Relaxed structures from a DFT study of interstitial Li at the P core of the 90° Shockley partial in InP (F-43m)

They can include metastable forms and reference structures, such as a clean host or a free molecule. Learned potentials proposed many of the starting structures, and made any amorphous part.

The defect in the dipole's cell (In288LiP288, charge +1), relaxed in r2SCAN:
577
Lattice="20.4103 -20.5032 0.021 22.9027 20.5032 -0.0398 0 0 16.707" pbc="T T T"
P 11.416 -10.667 0.022
P 21.136 -7.263 0.002
P 28.303 -7.265 0.001
In 8.953 -6.362 0.016
In 23.544 -6.405 0
In 30.705 -6.443 0.022
P 30.789 -3.872 0.009
P 37.694 -3.932 -0.001
P 8.852 -3.809 0.015
P 23.687 -3.835 -0.004
In 3.965 -2.976 0.006
In 18.924 -2.99 -0.004
In 26.095 -2.982 -0.007
In 1.108 0.428 0.002
In 8.183 0.407 0.034
P 36.876 2.934 -0.008
P 22.041 2.989 -0.011
In 17.369 3.901 -0.006
In 24.41 3.923 -0.014
P 17.438 6.443 0.004
P 31.877 6.364 0.039
P 24.591 6.452 -0.007
In 19.824 7.287 -0.005
In 27.018 7.28 -0.002
In 34.311 7.255 -0.007
P 12.647 9.787 -0.015
P 19.84 9.835 0.003
P 27.054 9.835 -0.006
In 15.04 10.622 0.031
In 22.232 10.699 -0.01
In 29.475 10.694 0.007
P 22.183 13.254 -0.016
P 29.441 13.252 -0.015
In 17.392 14.023 -0.004
In 24.587 14.109 -0.022
In 19.64 17.492 -0.031
P 3.531 -0.44 0.066
In 31.877 3.792 0.117
P 15.007 13.171 0.088
In 14.54 0.592 0.195
In 33.193 -3.093 0.287
P 33.939 -0.619 0.904
In 12.05 0.595 1.464
P 36.011 -0.631 1.743
P 12.753 -3.717 1.928
In 12.675 -6.294 2.03
P 30.076 -0.515 2.021
In 25.354 0.404 2.037
In 40.849 0.449 2.039
P 11.423 3.038 2.013
In 6.753 3.895 2.031
In 13.783 3.94 2.046
In 9.063 7.278 2.029
In 23.226 17.512 2.049
P 22.84 20.057 2.046
P 17.622 -17.507 2.089
In 20.035 -16.648 2.094
P 19.911 -14.095 2.092
P 27.08 -14.061 2.066
In 15.034 -13.264 2.098
In 22.319 -13.243 2.091
P 15.036 -10.686 2.093
P 22.285 -10.685 2.088
P 29.447 -10.681 2.076
In 31.858 -9.906 2.088
In 10.221 -9.755 2.116
In 17.464 -9.825 2.095
In 24.684 -9.825 2.088
P 31.846 -7.366 2.093
P 17.515 -7.259 2.099
P 24.719 -7.266 2.086
P 10.233 -7.172 2.102
In 19.941 -6.41 2.093
In 27.118 -6.427 2.083
P 27.229 -3.858 2.078
P 5.223 -3.813 2.106
P 20.092 -3.848 2.097
In 29.633 -3.059 2.096
In 36.519 -3.145 2.103
In 22.513 -2.983 2.085
In 7.647 -2.911 2.141
In 15.278 -2.929 2.058
P 15.903 -0.442 2.116
P 22.926 -0.436 2.059
In 4.782 0.431 2.131
In 18.273 0.424 2.107
P 4.389 2.977 2.07
P 18.498 2.981 2.083
P 25.705 2.994 2.051
In 35.552 3.726 2.077
In 20.879 3.862 2.09
In 28.194 3.872 2.133
P 35.507 6.32 2.069
P 20.999 6.415 2.086
P 28.247 6.419 2.084
P 13.838 6.473 2.081
In 16.241 7.261 2.093
In 23.39 7.297 2.092
In 30.69 7.257 2.137
P 16.244 9.806 2.115
P 23.435 9.849 2.084
P 30.709 9.831 2.096
In 18.632 10.662 2.094
In 25.846 10.706 2.082
P 18.585 13.214 2.094
P 25.812 13.264 2.071
In 20.97 14.087 2.076
In 28.229 14.133 2.077
P 20.838 16.642 2.058
In 34.227 -6.546 2.222
P 7.236 -0.375 2.253
P 33.03 2.884 2.252
P 34.169 -4.006 2.409
In 32.376 0.411 2.665
P 12.318 -0.418 3.854
In 28.837 0.427 4.036
In 37.09 0.427 3.993
In 11.644 -2.883 4.088
P 26.457 -0.449 4.146
P 39.565 -0.439 4.056
P 14.919 2.971 4.12
P 36.847 2.97 4.148
P 7.873 3.105 4.142
In 39.29 3.84 4.13
In 10.264 3.938 4.112
P 10.254 6.48 4.119
P 24.438 16.65 4.142
In 19.64 17.525 4.134
P 21.226 -17.519 4.181
In 23.627 -16.661 4.183
P 16.275 -14.105 4.18
P 23.505 -14.107 4.179
In 25.9 -13.254 4.172
In 18.698 -13.248 4.179
P 11.423 -10.675 4.195
P 18.676 -10.688 4.177
P 25.852 -10.7 4.174
In 28.248 -9.875 4.168
In 13.838 -9.764 4.173
In 21.09 -9.835 4.177
P 21.138 -7.275 4.175
P 28.247 -7.33 4.173
P 13.861 -7.181 4.151
In 30.662 -6.603 4.188
In 16.311 -6.365 4.183
In 23.542 -6.411 4.173
In 9.033 -6.231 4.194
P 30.646 -4.077 4.171
P 23.684 -3.851 4.169
P 37.705 -3.906 4.205
P 16.43 -3.802 4.19
P 9.066 -3.628 4.199
In 3.939 -2.987 4.184
In 18.894 -2.969 4.18
In 26.088 -3.001 4.17
P 3.537 -0.446 4.175
P 19.357 -0.436 4.235
In 1.134 0.434 4.151
In 14.713 0.399 4.194
In 21.78 0.433 4.187
P 29.373 2.942 4.202
P 22.083 2.985 4.161
In 17.304 3.831 4.165
In 24.484 3.87 4.18
P 17.405 6.388 4.18
P 24.619 6.424 4.16
P 31.884 6.358 4.246
In 34.318 7.244 4.165
In 12.651 7.285 4.169
In 19.795 7.253 4.176
In 27.035 7.297 4.176
P 12.64 9.825 4.174
P 19.826 9.807 4.177
P 27.081 9.859 4.165
In 15.048 10.61 4.211
In 22.218 10.683 4.174
In 29.505 10.742 4.177
P 22.174 13.237 4.164
P 29.51 13.32 4.159
In 17.394 14.041 4.189
In 24.576 14.097 4.158
In 31.869 3.784 4.34
P 15.027 13.15 4.264
In 8.358 0.588 4.381
In 32.933 -3.132 4.488
P 32.26 -0.64 5.133
In 10.843 0.588 5.652
P 30.178 -0.634 5.946
P 36.125 -0.503 6.136
In 40.82 0.433 6.147
In 29.586 -3.131 6.24
P 11.429 3.037 6.176
In 13.818 3.855 6.224
P 13.833 6.411 6.239
In 9.063 7.273 6.22
P 25.803 13.246 6.244
In 20.971 14.094 6.25
In 28.218 14.11 6.241
P 20.834 16.653 6.226
In 23.223 17.524 6.227
P 22.849 20.073 6.193
P 17.599 -17.518 6.261
In 20.019 -16.662 6.267
P 19.901 -14.105 6.27
P 27.08 -14.067 6.274
In 22.31 -13.253 6.268
In 15.076 -13.219 6.269
P 15.054 -10.654 6.256
P 22.276 -10.694 6.268
P 29.447 -10.681 6.259
In 31.852 -9.884 6.288
In 10.221 -9.76 6.282
In 17.481 -9.814 6.264
In 24.674 -9.835 6.26
P 17.529 -7.255 6.257
P 24.706 -7.279 6.264
P 31.845 -7.342 6.3
P 10.232 -7.176 6.279
In 27.108 -6.458 6.266
In 19.952 -6.407 6.262
In 12.673 -6.297 6.264
P 20.104 -3.851 6.255
P 27.194 -3.901 6.265
P 5.202 -3.842 6.263
P 12.742 -3.714 6.269
In 36.509 -3.052 6.276
In 22.524 -2.982 6.26
In 7.614 -2.918 6.265
In 15.247 -2.913 6.301
P 6.99 -0.432 6.315
P 22.955 -0.442 6.264
In 4.622 0.425 6.298
In 18.115 0.43 6.31
In 25.355 0.457 6.255
P 4.379 2.982 6.258
P 18.484 2.975 6.254
P 25.696 3.001 6.252
In 20.885 3.842 6.251
In 35.645 3.848 6.279
In 6.754 3.886 6.257
In 28.132 3.865 6.254
P 21 6.4 6.257
P 28.236 6.42 6.264
P 35.559 6.407 6.255
In 16.226 7.243 6.271
In 23.399 7.27 6.253
In 30.669 7.277 6.31
P 16.24 9.792 6.297
P 23.434 9.827 6.255
P 30.703 9.846 6.271
In 18.631 10.647 6.266
In 25.843 10.69 6.254
P 18.593 13.198 6.266
In 34.237 -6.536 6.367
P 15.658 -0.376 6.417
P 33.224 2.941 6.435
P 34.193 -3.99 6.485
In 33.851 0.465 6.825
P 10.572 -0.435 8.029
In 29.132 0.435 8.189
In 37.364 0.402 8.17
In 25.892 -13.205 8.347
P 25.871 -10.654 8.35
In 28.275 -9.826 8.346
P 13.895 -7.228 8.328
P 16.484 -3.842 8.345
P 23.695 -3.841 8.349
In 26.099 -2.966 8.343
In 11.27 -2.901 8.26
P 19.364 -0.454 8.344
P 39.747 -0.455 8.28
P 26.648 -0.435 8.26
In 21.763 0.439 8.329
P 36.88 2.935 8.345
P 7.93 2.982 8.323
P 22.074 2.988 8.342
P 29.397 2.976 8.31
P 15.002 3.104 8.335
In 10.29 3.893 8.275
In 17.375 3.899 8.348
In 24.485 3.869 8.339
In 39.295 3.854 8.324
P 10.251 6.441 8.301
P 24.601 6.421 8.346
In 12.652 7.244 8.325
In 19.829 7.283 8.348
In 34.313 7.259 8.346
P 12.647 9.787 8.339
P 27.054 9.832 8.347
In 22.235 10.694 8.344
P 22.184 13.25 8.338
P 29.441 13.252 8.339
In 17.391 14.023 8.349
In 24.587 14.109 8.332
P 24.455 16.663 8.315
In 19.64 17.493 8.322
P 21.215 -17.522 8.357
In 23.613 -16.659 8.362
P 16.28 -14.091 8.361
P 23.508 -14.1 8.357
In 18.702 -13.238 8.361
P 11.419 -10.664 8.376
P 18.675 -10.677 8.358
In 13.846 -9.796 8.352
In 21.09 -9.826 8.356
P 21.136 -7.264 8.356
P 28.303 -7.269 8.355
In 8.953 -6.362 8.369
In 16.335 -6.396 8.35
In 23.544 -6.405 8.354
In 30.703 -6.438 8.375
P 30.785 -3.868 8.361
P 37.695 -3.932 8.352
P 8.852 -3.809 8.368
In 3.964 -2.976 8.36
In 18.926 -2.988 8.35
P 3.531 -0.44 8.42
In 1.107 0.427 8.356
In 8.183 0.407 8.388
P 17.441 6.442 8.357
P 31.887 6.365 8.392
In 27.019 7.275 8.352
P 19.842 9.832 8.356
In 15.039 10.621 8.384
In 29.474 10.693 8.361
P 15.006 13.171 8.44
In 14.541 0.592 8.549
In 31.873 3.789 8.466
In 33.188 -3.092 8.639
P 33.937 -0.62 9.253
In 12.051 0.596 9.817
P 36.008 -0.63 10.096
P 12.753 -3.717 10.281
In 25.382 0.443 10.335
P 17.621 -17.507 10.444
In 20.035 -16.648 10.448
P 19.911 -14.095 10.446
P 27.08 -14.061 10.42
In 22.319 -13.243 10.444
P 15.037 -10.685 10.446
P 22.284 -10.686 10.441
P 29.446 -10.681 10.431
In 31.857 -9.906 10.441
In 17.465 -9.824 10.448
In 24.683 -9.826 10.442
P 31.845 -7.366 10.444
P 24.72 -7.269 10.439
In 19.943 -6.408 10.445
In 27.119 -6.43 10.437
In 12.674 -6.294 10.383
P 27.23 -3.868 10.427
P 20.098 -3.846 10.449
In 22.519 -2.973 10.43
In 29.626 -3.044 10.444
In 15.278 -2.928 10.411
P 30.059 -0.5 10.355
P 22.948 -0.43 10.409
In 40.848 0.449 10.393
P 4.389 2.977 10.424
P 11.423 3.039 10.365
P 18.508 2.981 10.436
P 25.715 2.99 10.415
In 35.554 3.726 10.431
In 28.165 3.835 10.413
In 6.753 3.895 10.385
In 13.784 3.94 10.398
In 20.896 3.856 10.433
P 35.51 6.321 10.421
P 21.005 6.41 10.439
P 28.246 6.398 10.432
P 13.839 6.474 10.434
In 9.062 7.279 10.383
In 16.242 7.261 10.445
In 23.402 7.283 10.435
P 23.438 9.839 10.436
P 30.708 9.827 10.449
In 18.633 10.662 10.445
In 25.845 10.706 10.432
P 18.585 13.214 10.447
P 25.812 13.264 10.424
In 20.97 14.087 10.428
In 28.229 14.133 10.43
P 20.838 16.642 10.411
In 23.225 17.512 10.403
P 22.84 20.057 10.4
In 15.034 -13.263 10.451
In 10.219 -9.756 10.469
P 17.517 -7.258 10.452
P 10.233 -7.173 10.456
P 5.222 -3.813 10.46
In 36.52 -3.143 10.455
In 7.646 -2.911 10.494
P 15.905 -0.442 10.47
In 4.782 0.431 10.485
In 18.275 0.424 10.458
In 30.681 7.25 10.482
P 16.244 9.806 10.468
In 34.226 -6.548 10.574
P 7.235 -0.375 10.606
P 33.04 2.885 10.601
P 34.172 -4.008 10.757
In 32.362 0.417 10.996
P 12.318 -0.418 12.207
In 37.088 0.427 12.345
In 11.644 -2.883 12.441
P 39.564 -0.439 12.41
In 28.835 0.432 12.378
P 21.226 -17.519 12.534
In 23.627 -16.661 12.537
P 16.275 -14.105 12.534
P 23.505 -14.107 12.533
In 25.9 -13.253 12.526
In 18.698 -13.248 12.533
P 11.423 -10.675 12.548
P 18.676 -10.688 12.531
P 25.852 -10.7 12.528
In 28.248 -9.874 12.524
In 13.838 -9.764 12.525
In 21.09 -9.835 12.53
P 21.139 -7.275 12.528
P 28.247 -7.329 12.53
P 13.861 -7.181 12.505
In 30.662 -6.604 12.538
In 16.312 -6.365 12.536
In 23.542 -6.41 12.524
In 9.033 -6.231 12.547
P 30.649 -4.077 12.513
P 23.685 -3.85 12.518
P 16.43 -3.802 12.543
In 3.939 -2.987 12.538
In 18.895 -2.968 12.529
In 26.088 -2.998 12.508
P 3.537 -0.446 12.528
P 26.456 -0.447 12.468
In 1.134 0.434 12.504
In 14.713 0.399 12.546
In 21.784 0.433 12.521
P 29.373 2.947 12.515
P 14.92 2.971 12.472
P 22.085 2.985 12.522
P 36.846 2.97 12.505
P 7.873 3.105 12.495
In 17.304 3.831 12.512
In 39.289 3.839 12.485
In 10.264 3.938 12.464
In 24.487 3.868 12.483
P 17.405 6.389 12.532
P 24.619 6.423 12.522
P 10.254 6.48 12.473
In 34.317 7.244 12.515
In 12.651 7.285 12.521
In 19.796 7.253 12.522
In 27.034 7.298 12.507
P 12.64 9.825 12.527
P 19.826 9.807 12.529
P 27.08 9.86 12.516
In 22.218 10.683 12.52
In 29.505 10.742 12.526
P 22.174 13.237 12.516
P 29.51 13.32 12.512
In 17.394 14.041 12.541
In 24.576 14.097 12.51
P 24.437 16.65 12.495
In 19.639 17.525 12.487
P 37.705 -3.906 12.557
P 9.066 -3.628 12.552
P 19.36 -0.435 12.587
P 31.883 6.358 12.594
In 15.048 10.61 12.564
P 15.027 13.15 12.617
In 8.358 0.587 12.734
In 31.869 3.784 12.68
In 32.939 -3.138 12.835
P 32.277 -0.642 13.469
In 10.843 0.588 14.005
P 30.194 -0.654 14.269
P 36.128 -0.503 14.491
In 40.82 0.433 14.5
P 11.429 3.037 14.529
In 28.16 3.905 14.538
P 22.849 20.073 14.547
P 17.599 -17.518 14.615
In 20.019 -16.661 14.62
P 19.901 -14.104 14.624
P 27.08 -14.067 14.628
In 22.311 -13.253 14.622
In 15.074 -13.222 14.622
P 15.052 -10.656 14.61
P 22.276 -10.693 14.621
P 29.448 -10.681 14.614
In 31.853 -9.884 14.641
In 10.223 -9.759 14.634
In 17.48 -9.816 14.617
In 24.675 -9.833 14.613
P 17.528 -7.256 14.61
P 24.706 -7.275 14.617
P 10.233 -7.175 14.632
In 27.106 -6.452 14.62
In 19.951 -6.409 14.614
In 12.674 -6.297 14.617
P 20.1 -3.852 14.608
P 27.192 -3.888 14.615
P 5.202 -3.842 14.616
P 12.742 -3.714 14.623
In 29.594 -3.15 14.59
In 36.511 -3.053 14.63
In 22.52 -2.989 14.605
In 7.614 -2.918 14.618
P 22.94 -0.445 14.614
In 25.337 0.423 14.563
P 4.38 2.983 14.611
P 18.475 2.976 14.606
P 25.688 3.009 14.619
In 20.87 3.848 14.594
In 35.637 3.845 14.635
In 6.754 3.886 14.611
In 13.818 3.855 14.575
P 13.833 6.412 14.592
P 20.994 6.405 14.61
P 28.237 6.444 14.611
P 35.555 6.404 14.607
In 16.225 7.244 14.622
In 9.064 7.273 14.574
In 23.389 7.283 14.596
P 16.24 9.793 14.65
P 23.432 9.836 14.607
P 30.704 9.851 14.623
In 18.631 10.648 14.618
In 25.843 10.69 14.604
P 18.593 13.199 14.619
P 25.803 13.247 14.597
In 20.971 14.095 14.601
In 28.218 14.11 14.594
P 20.834 16.653 14.579
In 23.223 17.524 14.58
P 31.846 -7.341 14.651
In 34.238 -6.537 14.721
In 15.246 -2.913 14.653
P 6.99 -0.432 14.668
In 4.622 0.425 14.651
In 18.114 0.43 14.659
In 30.677 7.284 14.655
P 34.194 -3.991 14.838
P 15.657 -0.376 14.77
P 33.208 2.935 14.788
In 33.854 0.461 15.18
P 10.572 -0.435 16.382
In 29.258 0.367 16.518
In 37.366 0.402 16.524
In 11.27 -2.901 16.613
P 39.749 -0.455 16.634
P 26.676 -0.413 16.612
In 10.29 3.892 16.628
P 21.216 -17.521 16.711
In 23.614 -16.659 16.715
P 16.279 -14.091 16.715
P 23.509 -14.099 16.71
In 18.702 -13.238 16.714
In 25.893 -13.204 16.7
P 18.674 -10.677 16.711
P 25.871 -10.653 16.703
In 13.845 -9.799 16.706
In 21.09 -9.826 16.709
In 28.275 -9.824 16.699
P 13.894 -7.23 16.681
In 16.334 -6.397 16.703
P 16.482 -3.843 16.699
P 19.359 -0.454 16.698
In 21.755 0.437 16.68
Li 26.845 2.132 16.687
P 7.931 2.982 16.676
P 29.354 2.958 16.66
P 14.998 3.104 16.688
In 39.294 3.854 16.677
P 10.252 6.44 16.655
In 12.653 7.244 16.679
P 24.455 16.663 16.668
